First-principles data

## Si(110), with one H on each top Si atom, one impact of a neutral 25 eV Ar atom, incident along the normal, on a line that passes 1.30 Å from H 1.2 Å above the top and 1.31 Å from Si at the top, slab at 0 K, depths below the host's highest atom, negative above it
r2SCAN molecular dynamics results
remark: one trajectory, not a mean
projectile depth in the 42.4 fs snapshot: -0.02 Å
projectile depth in the 50.9 fs snapshot: 0.48 Å
projectile depth in the 61.2 fs snapshot: 0.93 Å
projectile depth in the 102.8 fs snapshot: 1.07 Å
projectile depth in the 207.5 fs snapshot: 0.27 Å
projectile depth in the 304.3 fs snapshot: -1.92 Å